germanium at the commensurate interface between Cu(111) and the Ta-terminated (0001) surface of trigonal Ta2N (one solute atom per 0.72 nm², matched at 13:9 surface cells, rotated by 13.9°, Ta2N strained by -1.2% and -1.2%) was studied in PBEsol (remark: the same calculation in r2SCAN missed its lab check; an idealized interface, with no sites tried inside the Ta2N; the conductor would break within itself first), where its Rice-Wang change in work of separation per solute atom, solute on the Cu fracture surface (negative if embrittling) equals -0.47 eV.
Within r2SCAN, a Zn atom (bonded to 4 O at 1.92 to 1.99 Å) in amorphous phase of In-Ga-Zn-O with 5:1:6 cation stoichiometry (defect-free, quenched sample 5) (remark: such values missed their lab check; a learned potential made the glass) is found to have a QCC C_Q for Zn-67 of 20.5 MHz and an EFG asymmetry parameter η of 0.60.
one adsorbed Sb atom on an Cu(110) substrate was studied in r2SCAN+rVV10, where its d_min(adatom–Cu) at the lowest-energy adsorption site equals 2.60 Å, its perpendicular height over the clean surface's highest atom, in the most favorable site equals 1.42 Å, its q_Bader at the most stable adsorption site equals -0.05 e and its magnitude of the adatom's Hirshfeld magnetic moment (spin only) at the lowest-energy site equals 0.00 μB.
Within HSE06 ΔSCF on r2SCAN+rVV10 geometries, an N atom (in C8H19N2OW; bonded to C and W) of the adsorbed product of the step O-W(NtBu)2(NMe2)* + H2O → O-W(NtBu)2(OH)* + HNMe2 (earlier: W(NtBu)2(NMe2)2 binds at O-H and loses NMe2 as HNMe2) on hydroxylated monoclinic HfO2(-111), with 2.3 terminal OH and 2.3 bridging OH per nm² (coverage 0.76 per nm²) (remark: its lab check passed, but had no case like this; the product may have lower forms) is found to have a N 1s core-level binding energy (CLBE, from the surface's pre-adsorption vacuum level, aligned to one measured peak) of 402.76 eV.
A surface Al atom (bonded to 3 O, and to Cl of the adsorbate; 0.1 Å below the adsorbate-free surface's top heavy atom) beside intact adsorbed TiCl4 on clean a-Al2O3 slab (coverage 0.90 per nm²) was studied in r2SCAN ΔSCF on r2SCAN+rVV10 geometries (remark: its lab check passed, but had no case like this; one small patch, and a learned potential made the glass; its calibration, in a metal, may not carry over; at best metastable, as a reacted form is lower), where its Al 2p3/2 core-level binding energy (CLBE, from the surface's pre-adsorption vacuum level, aligned to one measured peak) equals 80.06 eV.
Within r2SCAN molecular dynamics, the recoil ejection of SiH from the surface of initially clean asymmetric-dimer Si(100)-p(2×2) with H added to a coverage of 1.7 × 10¹⁴ atoms/cm² (kick along the outward normal to the group SiH as a whole, which has 3 Si-Si bonds to the surface and whose Si lies 1.38 Å below the highest atom, 1.18 nm² cell at 0 K, one trajectory after a recoil of 9.505 eV) is found to have a magnetic moment summed over the atomic spheres of the SiH at 6.91 fs of 0.00 μB, a magnetic moment summed over the atomic spheres of the SiH at 14.36 fs of 0.00 μB, a magnetic moment summed over the atomic spheres of the SiH at 23.42 fs of 0.00 μB, a magnetic moment summed over the atomic spheres of the SiH at 32.84 fs of 0.42 μB, a magnetic moment summed over the atomic spheres of the SiH at 44.25 fs of 0.00 μB and a magnetic moment summed over the atomic spheres of the SiH at 58.58 fs of 0.00 μB.
A Ga atom (bonded to 5 O at 1.86 to 2.03 Å) in amorphous phase of In-Ga-Zn-O with 1:2:1 cation stoichiometry (defect-free, quenched sample 7) was studied in HSE06 on r2SCAN geometries (remark: such values missed their lab check; a learned potential made the glass), where its C_Q(⁷¹Ga) equals -15.5 MHz.
One triplet O2 molecule in amorphous Al3O3N was studied in r2SCAN+rVV10 (remark: not checked against measurements; a learned potential made the glass; the search can miss sites where the gas takes an electron or reacts; in some cells the gas is partly an ion, which semilocal DFT favours, or another electronic state may be lower, or some of the gas's spin passes to the glass), where its ΔE_sol (free gas → lowest-energy site, negative if exothermic, median over 5 cells) equals 1.09 eV and its zero-point-corrected solution energy at the lowest-energy site (gas-phase reference, negative when bound, median over 5 cells) equals 1.15 eV.
Si–Si bond cleavage in the silicon cluster model SiH2(OH)-SiH3 by HF2⁻ in the presence of NH4⁺ in aqueous solution (3 further explicit waters, etchant at 1 mol/L, its parts already together, an alternative to the lowest path found, associative path) was studied in r2SCAN-D4/SMD//B3LYP-D4 (remark: this method missed its lab check), where its Δ‡G at 25 °C (greatest increase from the reactants or any preceding local minimum) equals 82.5 kJ/mol.
Within rev-vdW-DF2, NH2 adsorbed on Mo(321) precovered with 1.2 C6H6 per nm² (1.67 nm² cell) is found to have an adsorbate net charge from Bader charge analysis of -0.52 e, a work function shift upon adsorption of -0.17 eV and a largest harmonic frequency of the adsorbed species of 3424 1/cm.
the reactant complex of the gas-phase protolysis WO2Cl2 + (CH3)2NNH2 → WO2(CH3N(CH3)NH)Cl + HCl (singlet) was studied in ωB97X-D3(BJ), where its H–Cl distance (bond formed in the reaction) equals 2.51 Å and its bond order (Mayer) of the H–Cl bond formed on going from reactants to products equals 0.04.
The etch step Cl2(g) → Cl (on 1 Ge) + Cl (on 1 O) (Cl2 breaking its Cl-Cl bond) on bare GeO2 rutile (110) (1.07 nm² cell) was studied in transition-state theory on r2SCAN+rVV10 (remark: not checked against measurements; sensitive to the slab's thickness), where its log base 10 of the number of barrier crossings per second per open site from the gas at 25 °C and 1 Torr equals -1.8, its log base 10 of the number of barrier crossings per second per open site from the gas at 250 °C and 1 Torr equals -0.4, its log base 10 of the number of barrier crossings per second per open site from the gas at 600 °C and 1 Torr equals 0.5, its base-10 logarithm of the first-order rate constant in s⁻¹ for reaction of the adsorbed reactant at 25 °C equals -1.2, its base-10 logarithm of the first-order rate constant in s⁻¹ for reaction of the adsorbed reactant at 250 °C equals 4.2 and its base-10 logarithm of the first-order rate constant in s⁻¹ for reaction of the adsorbed reactant at 600 °C equals 7.1.